{"formula": "BiSbI6", "sg": "R3", "case": "two-dimensional (2D) nanosheet, 1-layer slab", "xc": "PBE+D3", "remark": "doubtful: it includes the strain energy of another functional's geometry", "formation energy per atom [eV per atom]": -0.6}
{"formula": "Se", "sg": "P3121", "case": "I_Se center, substitution level 1/27", "xc": "SevenNet-0+D3(BJ) (machine-learned potential)", "substitution energy E_sub [eV]": -0.2}
{"formula": "PtNiGeSi", "case": "(110) film, about 7 Å thick ({110} on the underlying tetragonal axes)", "xc": "PBE", "remark": "doubtful", "DOS within ~0.2 eV of E_F [states/eV per atom]": 0.305}
{"formula": "CuZnAl4", "sg": "I422", "case": "(100) surface, 6.2-Å-thick slab", "xc": "PBE", "average nearest-neighbor distance ⟨d_NN⟩ [Å]": 2.525, "film thickness measured between the outermost atomic centers [Å]": 4.524, "minimum nearest-neighbour distance [Å]": 2.510}
{"formula": "ScGe2SbS5", "sg": "P3m1", "case": "sheet, 1 layer", "xc": "LDA", "cleavage energy [J/m^2]": 0.3}
{"formula": "CoNi3Si8", "sg": "Pmmm", "case": "neutral C_i center, 24 atoms per supercell", "xc": "SCAN", "DOS within ~0.4 eV of E_F [states/eV per atom]": 0.208}
{"formula": "TiAl2GaO6", "sg": "R3", "xc": "SevenNet-l3i5 (machine-learned potential)", "cell volume per atom [Å^3/atom]": 10}
{"formula": "CrAu4", "sg": "I4/m", "case": "(110) surface, 4.6-Å-thick slab", "xc": "PW91", "vacuum work function [eV]": 5.1}
{"formula": "anticotunnite Na2S", "case": "(001) surface, 8.3-Å-thick slab", "xc": "PBEsol", "average nearest-neighbor distance ⟨d_NN⟩ [Å]": 2.683, "film thickness measured between the outermost atomic centers [Å]": 6.657, "minimum nearest-neighbour distance [Å]": 2.644}
{"formula": "CdHgSeTe", "sg": "P3m1", "case": "(11-20) surface, 6.7-Å-thick slab", "xc": "PBE", "EA [eV]": 4.1}
{"formula": "CdHgS2", "sg": "Cm", "case": "Mn_Cd center, doped with 25% manganese and biaxially strained by +0.8% in the (10-10) plane", "xc": "PBEsol", "a-axis length [Å]": 6.998, "lattice constant b [Å]": 4.183, "c lattice constant [Å]": 6.805, "doped-site bond distance d_avg, averaged over the 4 nearest neighbours [Å]": 2.401, "volumetric strain based on volume per atom [%]": -1.804}
{"formula": "CuAgIn2Se4", "sg": "I-4", "xc": "LDA", "compression modulus [GPa]": 64}